Simulation summary

crystal, space group, functional, result
AgNiSr, I4/mmm, r2SCAN meta-GGA, volume 23.2 Å³/atom
NbLi4O5, C2/c, HSE06 hybrid DFT, computed least direct gap 2.71 eV